[r2SCAN+rVV10] bare Si(100), with buckled dimers (p(2×2)), reaction SiH2(NHtBu)2 → SiH2(NHtBu)* + NHtBu* (dissociative adsorption), 1.18 nm² cell (remark: crowded by its periodic images): d_TS(Si-Si) for the new bond = 2.55 Å, saddle-point distance R(N···Si) of the bond formed in the reaction = 1.86 Å, saddle-point distance R(Si···N) of the bond broken in the reaction = 2.12 Å
[ωB97M-V/SMD//B3LYP-D4] aqueous-phase scission of the indium–arsenic bond in In(OH)2(H2O)-AsH2 (a molecular model for InAs) by HF, 6 further explicit waters, etchant at 1 mol/L, a path on which the metal first binds the new group (remark: this method missed its lab check; the change with temperature is unreliable; the metal has fewer neighbors than in many solids, so may react far more easily than its film; the metal may hold too few waters; ωB97M-V's barriers on metals are below measured ones): Gibbs free energy barrier at 80 °C (largest rise from the reactants or any preceding minimum, including off-path minima) = 93.2 kJ/mol, common logarithm of the transition-state theory (TST) rate per bond per second in 1 molar etchant at 80 °C = -0.9
[r2SCAN on HSE06 geometries] β-Ga2O3 [C2/m], nitrogen on the oxygen site neighboring zinc on the gallium site (NO–ZnGa), charge +2, spin 1, on the Ga site with 4 O at a mean 1.84 Å and the O site with 3 Ga at a mean 1.91 Å, about C1 symmetry, nucleus: Zn with 3 O at 1.85 to 1.91 Å and 1 N at 2.20 Å, part of the defect, 2.2 Å from the atom with the most spin (remark: the ground state is unsure): quadrupole coupling constant of ⁶⁷Zn = 53.2 MHz, Voronoi atomic spin population ρ = 0.047 electrons
[r2SCAN+rVV10//rev-vdW-DF2] dissociation of adsorbed CH2CHCHCH2 into adsorbed CH2CHCCH2 and H on O-precovered Rh(211) (5.6 O atoms per nm²), 1.07 nm² cell (remark: the same calculation in rev-vdW-DF2 missed its lab check on clean surfaces' barriers; the layer rearranges into a higher form than its reference, and a lower one may exist; the search may have missed a lower arrangement of the layer; the slab's lower magnetic state isn't used): reaction barrier measured from the adsorbed reactant = 1.17 eV, E_TS − E(separately adsorbed products) = 0.63 eV, difference in gas-referenced transition-state energy between the covered and clean surfaces (covered − clean) = 0.84 eV
[HSE06 on r2SCAN geometries] amorphous indium gallium oxide with an atomic In:Ga ratio of 1:2, O atom (bonded to 3 Ga; 3.01 Å from the defect) at an O vacancy holding two H (charge +2; as one H on metal and a hydroxyl; the missing O was bonded to 2 In and 1 Ga; nearest metals Ga at 1.9 Å, In at 2.3 Å, In at 2.4 Å, In at 3.4 Å and Ga at 3.5 Å) (remark: such values missed their lab check; a learned potential made the glass; includes a lasting rearrangement of the glass): ¹⁷O quadrupole coupling constant (C_Q) = 5.00 MHz
[optB88-vdW on rev-vdW-DF2 geometries] bare Ti(0001), ordered monolayer of the thiol C4H10S (R-SH → RS* + ½ H2, R = butyl), 4.49 molecules per nm², 1 per cell (remark: not checked against measurements; r2SCAN+rVV10's magnetism here may be an artefact; noisy by about 0.05 eV): substrate work function before coating = 4.58 eV
[r2SCAN ΔSCF on r2SCAN+rVV10 geometries] hydroxylated α-Al2O3(0001), with 15.3 bridging OH per nm², O atom (in a molecule with no bond to the surface; bonded to P; accepting 2 H bonds from O) of intact adsorbed BuPO3H2, coverage 0.73 per nm² (remark: not checked against measurements): core-level O 1s binding-energy shift (relative to O bonded to P in gaseous BuPO3H2) = -1.50 eV, initial-state part of the O 1s shift (relative to O bonded to P in gaseous BuPO3H2) = -0.36 eV, final-state (screening) part of the O 1s shift (relative to O bonded to P in gaseous BuPO3H2) = -1.14 eV
[harmonic transition-state theory on optB88-vdW//rev-vdW-DF2] the reaction SiCl4* → SiCl3* + Cl* on Si-terminated tetragonal WSi2(112) precovered with 14.5 Si per nm², 1.24 nm² cell (remark: the same calculation in rev-vdW-DF2 missed its lab check on clean surfaces' barriers; the search may have missed a lower arrangement of the layer; the saddle is mainly another motion than the bond's breaking): log10 of the reactive uptake coefficient per gas-surface collision at T = 300 °C = -3.0
[LAK ΔSCF on r2SCAN geometries] amorphous gallium zinc oxide with an atomic Ga:Zn ratio of 1:5, Zn atom (neighbours O at 1.94, 1.98 and 2.05 Å; H at 1.66 Å; nearest metal Zn at 2.84 Å; 1.66 Å from the defect) at an O vacancy holding two H (charge 0; as two H on metals; the missing O was bonded to 2 Ga and 1 Zn; nearest metals Ga at 1.8 Å, Zn at 2.0 Å, Ga at 2.8 Å, Zn at 3.2 Å and Zn at 3.3 Å) (remark: not checked against measurements; a learned potential made the glass; includes a lasting rearrangement of the glass): XPS chemical shift ΔE_b of the Zn 2p level relative to its mean in the defect-free film = 0.19 eV
[r2SCAN+rVV10] La2Si2O7 with an amorphous structure, reaction Si-O + CH3OH → Si-OCH3 + H-O of one molecule with one Si-O bond, at one 1.62 Å bond picked for a low transition state, with the attacked Si bonded to 4 O, and the leaving O to 1 Si and 2 La at angles of 85° and 125° to the bond (remark: this method missed its lab check on reaction energies; a learned potential made the glass; other bonds change too; the search is unsure in glasses with a metal): reaction energy ΔE referenced to the isolated molecule and the bare glass, negative if favorable = -0.68 eV
[PBE0-D3(BJ)//ωB97X-D3(BJ)] the gas-phase ligand exchange WO2Cl2 + BBr3 → WO2BrCl + BBr2Cl (remark: not checked against measurements): H(TS) − ΣH(isolated starting reactants) at 298 K for step 2 of 2 on the singlet path = 16.9 kJ/mol
[rev-vdW-DF2] conversion of adsorbed HCOOH to adsorbed CHOH plus adsorbed oxygen on Ru(10-15) covered beforehand by 1.2 DMPD per nm², 1.69 nm² cell, dmpd: 2,4-dimethylpentadienyl (remark: this method missed its lab check on clean surfaces' barriers; the clean surface was searched harder than the layer; the clean surface's cell may differ in width): difference in gas-referenced transition-state energy between the covered and clean surfaces (covered − clean) = 0.14 eV
[ωB97M-V/C-PCM//B3LYP-D4] attack of aqueous H3PO4 that severs the Zn–O bond of Zn(OH)(H2O)2–OGa(OH)2(H2O) (a molecular model of indium, gallium, zinc or tin oxides such as IGZO or ITO), 3 further explicit waters, etchant at 1 mol/L, a path on which the metal first binds the new group (remark: this method missed its lab check; includes the metal's uptake of water; the metal may hold too few waters; forms with a further bridge, which can be much lower, were left out): relative Gibbs energy of the pre-reactive complex (25 °C, separated reactants as zero) = -61.8 kJ/mol, G(TS1) − G(separated reactants) for Zn–O formation at 25 °C = -53.5 kJ/mol, free energy at 25 °C of the intermediate with the bond unbroken and a new non-aqua ligand on the metal centre, relative to the isolated reactants = -87.1 kJ/mol, Gibbs free energy change from the separated reactants to the product complex at 25 °C = -76.9 kJ/mol
[TASK on r2SCAN geometries] InN (P63mc) with Te on 2.78% of the N sites (8.9×10²⁰ cm⁻³), periodic array of neutral dopants, at the undoped r2SCAN lattice, no spin-orbit coupling (remark: not checked against measurements): electron Fermi energy referenced to the conduction band edge = 1.522 eV
[PBEsol on HSE06 geometries] wurtzite AlN [P63mc], vanadium on the aluminum site, charge +1, spin 1/2, about Cs symmetry, nucleus: Al with 4 N at 1.87 to 1.92 Å, 3.15 Å from the atom with the most spin, mean of 2 alike (remark: not a gapped ground state in this method; sensitive to the k-mesh): ²⁷Al nuclear quadrupole coupling constant (NQCC) = 3.71 MHz, Voronoi atomic spin population ρ = 0.005 electrons
[TASK] Al vacancy near the SiO2/polar-Al0.25Ga0.75N interfaces, 0.6 Å into the Al0.25Ga0.75N from interface 1, the metal face, (0001), of Al0.25Ga0.75N against SiO2, at a site bonded to 3 N + 1 O (remark: one site in one model; a broken-symmetry spin state; the same calculation in HSE06 missed its lab check): U_eff (q = -1) = 0.83 eV
[r2SCAN on HSE06 geometries] C-type O3Y2, nitrogen on the oxygen site neighboring hydrogen at an interstitial site (N_O–H_i), charge -1, spin 1/2, about C1 symmetry, nucleus: H with 1 N at 1.03 Å and 3 Y at 2.37 to 2.53 Å, part of the defect, 2.53 Å from the atom with the most spin (remark: this charge is never the stable one): ¹H Fermi contact coupling = -0.46 MHz, T(¹H) (A∥ = A_iso + 2T) = 0.89 MHz, Voronoi atomic spin population ρ = 0.002 electrons
[HSE06 ΔSCF] SiO2 on strain-relaxed Si0.25Ge0.75(001), O atom (bonded to 2 Si at 1.60 to 1.66 Å with an angle of 134°; 3.4 Å from the defect's centre; 1.5 Å into the amorphous SiO2 from the interface) at a Ge dangling bond (backed by two Ge and one Si) (charge -1; 0.3 Å into the Si0.25Ge0.75 from the interface) in a stack (remark: atoms' shifts narrowly missed their lab check; one small model of the interface; the alloy is an ordered stand-in): E_B − ⟨E_B⟩ for O 1s (average taken inside the amorphous SiO2 without the defect) = -1.52 eV
[DFT (PBEsol)] Ru cluster with 2 atoms on θ-TaN(0001), the next N sites being fully occupied by NH (remark: an idealized termination; the same calculation in r2SCAN+rVV10 missed its lab check; reactions weren't searched for, so a lower one may exist): energy difference E(surface bonds broken) − E(lowest intact form) = -2.48 eV
[DD-PBE0] single H substituting for one O in amorphous In–Ge oxide of composition In:Ge = 5:1, mean over sites (remark: a learned potential made the glass; not checked against measurements; leaves out levels buried in the valence band, so may be too shallow; some of its traps are shallow in r2SCAN, and may ionise in a larger cell): occupied KS defect level relative to the CBM, charge state -1 = -1.36 eV
[PBE0-D3(BJ)//ωB97X-D3(BJ)] the gas-phase oxidative addition Cu(hfac) + HCl → CuH(hfac)Cl, hfac: hexafluoroacetylacetonate (remark: the same calculation in ωB97M-V missed its lab check on transition metals' reaction enthalpies; a species has a lower, rearranged form; a species is a high-lying triplet, not what would really form): molar reaction enthalpy Δ_rH at T = 298 K = 135.5 kJ/mol
[rev-vdW-DF2] NH2 adsorbed on Mo(321) precovered with 2.4 (Cp) per nm², 1.67 nm² cell (remark: this method missed its lab check on clean surfaces; the layer rearranges into a lower form than its reference; the clean surface's cell may differ in width): coverage-induced change in adsorption energy from the clean surface (positive if weaker) = 0.33 eV
[r2SCAN+rVV10 on rev-vdW-DF2 geometries] β-Si3N4(0001) with 6.0 OH and 6.0 NH per nm², ordered monolayer of the silanetriol C6H3F5O3Si (O-H* + R-Si(OH)3 → O-Si(OH)2R* + H2O, R = pentafluorophenyl), 2 molecules per nm², 1 per cell (remark: this kind of calculation missed its lab check; such changes were mostly too negative; the silanes aren't cross-linked): coating-induced work function change Δφ from the vacuum level shift under flat-band conditions = -1.23 eV
[HSE06 ΔSCF on r2SCAN geometries] InGaZnO4 (amorphous, quench rate = 3 K/ps), Ga atom (neighbours O at 1.82, 1.83, 1.88 and 1.96 Å; nearest metal Zn at 2.91 Å; 2.09 Å from the defect) at an O vacancy (charge +2; the missing O was bonded to 2 In and 1 Ga; nearest metals In at 2.0 Å, Ga at 2.1 Å, Ga at 2.5 Å, In at 2.7 Å and Ga at 3.3 Å) (remark: not checked against measurements; a learned potential made the glass; without the cell's charged background, about 0.2 eV higher per unit of positive charge): XPS chemical shift ΔE_b of the Ga 2p level relative to its mean in the defect-free film = 0.15 eV